Simulation summary

| Formula | Symmetry | Functional | Remark | Result |
|---|---|---|---|---|
| Sr3PtSn2 | Pnma | DFT-r2SCAN | - | volume 33.0 Å³/atom |
| Ca2Mn(AsO4)2·2H2O | P-1, no. 2 | DFT-HSE06 | - | calculated band gap 4.25 eV |
| K3H2At3 | P-1, no. 2 | DFT-HSE06 | - | calculated band gap 4.28 eV |
| C14H14AgN5O2 | P2/c, no. 13 | r2SCAN+rVV10 | - | volume 9.8 Å³/atom |
| Cu2C4N2H3SCl | P-1, no. 2 | r2SCAN+rVV10 | - | bulk modulus 23 GPa |
| BaPdP2O7 | Pnma, no. 62 | DFT-r2SCAN | - | electron mass (along b) 3.9 m_e; electron mass (along c) 14 m_e |
| Mg6Ni16Ge7 | Fm-3m, no. 225 | DFT-r2SCAN | - | unscreened plasma energy of free electrons 2.43 eV; plasmonic quality −ε1/ε2 at 633 nm 0.61; sunlight absorbed by an opaque piece 38 %; daylight through a 10 nm film 34 %; mean interband ε2 from 800 to 2500 nm 50 |
| K2NpSbSe4 | P2/m, no. 10 | r2SCAN+rVV10 | - | calculated band gap 0.46 eV |
| Cs3Cu2Br5 | Pnma, no. 62 | r2SCAN+rVV10 | - | bulk modulus 16 GPa |
| La8NiRh5 | I-4 | DFT-r2SCAN | - | field gradient Vzz (Ni) -7.79 ×10²¹ V/m²; field gradient's asymmetry (Ni) 0.00; quadrupole coupling size (Ni) 30.5 MHz; highest NQR line (Ni) 15.3 MHz |
| K2AgCl2F2 | Cmce, no. 64 | DFT-r2SCAN | - | mean Bader charge (K) 0.88 e; mean Bader charge (Ag) 1.06 e; mean Bader charge (Cl) -0.67 e; mean Bader charge (F) -0.74 e |
| V2Pd5Pt | Pbam | DFT-r2SCAN | - | energy of formation -0.33 eV/atom |
| Ni4CuSi | C2/m, no. 12 | DFT-r2SCAN | - | elastic constant (C11) 310 GPa; elastic constant (C12) 138 GPa; elastic constant (C13) 171 GPa; elastic constant (C22) 328 GPa; elastic constant (C23) 179 GPa; elastic constant (C33) 304 GPa |
| Ag4SnSb | P4mm, no. 99 | DFT-r2SCAN | - | states at the Fermi level per eV per atom of its element (Ag 4d) 0.056; states at the Fermi level per eV per atom of its element (Sn 5s) 0.053; states at the Fermi level per eV per atom of its element (Sn 5p) 0.55; states at the Fermi level per eV per atom of its element (Sb 5s) 0.024; states at the Fermi level per eV per atom of its element (Sb 5p) 0.59 |
| Nd2Tl | P63/mmc, no. 194 | DFT-r2SCAN | 4f moments left out | log moment slope with log volume 0.22; hydrostatic bulk modulus 49.4 GPa |
| Mn2Co2IrPdAl2 | P-4m2 | DFT-r2SCAN | - | log moment slope with log volume 0.58; hydrostatic bulk modulus 180 GPa |
| TaNbIr2Ge2 | Pm, no. 6 | DFT-r2SCAN | - | volume 17.9 Å³/atom |
| Co3Fe(PO4)4 | Pm, no. 6 | r2SCAN+U | - | shear modulus 54.9 GPa; Young's modulus 127 GPa; Poisson ratio 0.16; density 3.77 g/cm³; hydrostatic bulk modulus 59.9 GPa; universal anisotropy index 0.34 |
| La6OsCl10 | P-1 | r2SCAN+rVV10 shifted to the HSE06 gap | - | refractive index at 589 nm (at 31° from b) 2.20; refractive index at 589 nm (at 14° from c) 2.05; refractive index at 589 nm (at 48° from a) 2.48 |
| CeYTe6 | Amm2, no. 38 | r2SCAN+rVV10 | - | magnetisation 0.038 T; spin polarisation at Fermi level 42 % |
| Cs3TiF8 | Cmcm, no. 63 | DFT-r2SCAN | - | electron density of states mass 16 m_e; effective density of conduction states at 300 K 1.5e+21 per cm³; distance to the next conduction band of its spin 0.00 eV; distance to the conduction bottom of the other spin 2.55 eV; hole mass 18 m_e; hole density of states mass 9.9 m_e |
| Li2In5 | P4/mbm | DFT-r2SCAN | - | states at the Fermi level per eV per atom of its element (In 5s) 0.082; states at the Fermi level per eV per atom of its element (In 5p) 0.40 |
| Ba3Pd7Sn2 | R-3m | DFT-r2SCAN | - | permittivity at 633 nm (ε1) 0.21; permittivity at 633 nm (ε2) 17 |
| Tutton salt Tl2Zn(SeO4)2·6H2O | - | DFT-r2SCAN | - | electron mass (at 3° from c) 0.89 m_e; electron mass (at 3° from the normal to the bc plane) 0.96 m_e; electron mass (along b) 2.4 m_e |